Formula & Space group & Case & Theory & Result \\
\hline
Ba₃IrTe₅ & P6₃/mcm & - & r2SCAN & enthalpy of formation -1.33 eV atom⁻¹ \\
NaCuO2 & Pmmn & - & r2SCAN+U+rVV10 & enthalpy of formation -1.10 eV atom⁻¹ \\
CrTaO₄ & Cmmm & - & r2SCAN+U & total magnetic moment per atom 0.00 μB/atom \\
Mg₃Ti₄GeO₁₂ & R3̄ & (0001) surface & r2SCAN & surface energy σ 0.02 J/m² \\
Nd₂₈C₂O₄₁ & P1̄ & - & r2SCAN & enthalpy of formation -3.46 eV atom⁻¹ \\
ThZr5C4N2 & P21/m & - & r2SCAN & ρ 7.73 g/cm^3; decomposition energy ΔE_d (compound minus competing phases) 56 meV atom⁻¹; E_coh per atom 7.46 eV atom⁻¹; total density of states (TDOS) at E_F 0.22 per eV per atom \\
CsTi₅O₈ & Pm & - & r2SCAN & bulk elastic modulus 108 GPa \\
Sr3GeO5 & P4/ncc & - & HSE06 & computed bandgap energy 4.58 eV \\
NiPt₂Cu & R3̄m & - & r2SCAN & largest local moment 1.04 μ_B; saturation magnetization 0.28 T; modulus of the electron spin polarization P(E_F) 47 %; lowest energy among non-FM spin configurations, referenced to FM 39 meV per magnetic atom \\
ScTi₇N₈ & Fm3̄m & - & r2SCAN & ρ 5.28 g/cm^3; decomposition energy ΔE_d (compound minus competing phases) 9 meV atom⁻¹; E_coh per atom 6.66 eV atom⁻¹; total density of states (TDOS) at E_F 0.41 per eV per atom \\
KNbO₂ & P6₃/mmc & - & r2SCAN & bulk elastic modulus 149 GPa \\
AgZn₆AlTe₂S₆ & Pmn2₁ & - & derived from HSE06, and from the study of doping limits (r2SCAN, against HSE06's band edges) & energy difference between the n-type and p-type doping limits 0.85 eV \\
Cd₃Ga₃SbSi₂O₁₄ & P321 & - & PBEsol & enthalpy of formation -1.89 eV atom⁻¹ \\
RbZn₃GaS₅ & C2 & - & HSE06 & computed minimum direct band gap 3.40 eV \\
Li₆Nb₅WOF₃₅ & P1 & - & optB86b-vdW & volume per atom 12.2 Å3/atom \\
Zr2Co3Al & P63/mmc & (10-13) surface & r2SCAN & surface energy σ 2.10 J/m² \\
V2S5 & P-3m1 & - & r2SCAN+rVV10 & enthalpy of formation -0.74 eV atom⁻¹ \\
K2InCr2HfSe8 & C2 & - & r2SCAN & bulk elastic modulus 31 GPa \\
RbZn₂GaSe₃S & C2/c & - & HSE06 & computed minimum direct band gap 2.59 eV \\
Ti3Sn8GeO16 & C222 & - & r2SCAN & average surface energy γ_avg of the Wulff particle 0.35 J/m²; area fraction of the dominant facet family in the Wulff shape 29 %; Wulff shape flatness 1.04; particle elongation (Gibbs–Wulff construction) 2.72; sphericity Ψ of the equilibrium particle shape 0.82; energy of formation of a 5 nm nanocrystal -1.982 eV atom⁻¹ \\
Mg₁₂SbTe₁₀I & P4̄m2 & - & r2SCAN+rVV10 & computed bandgap energy 1.87 eV \\
TiSi5N8 & P-6 & - & r2SCAN & ρ 3.34 g/cm^3; decomposition energy ΔE_d (compound minus competing phases) 60 meV atom⁻¹; E_coh per atom 6.03 eV atom⁻¹ \\
AlTaO₄ & I4₁md & (100) surface & r2SCAN & surface energy σ 1.07 J/m² \\
Bi₂ThO₄S & P2/m & - & r2SCAN & volume per atom 17.2 Å3/atom \\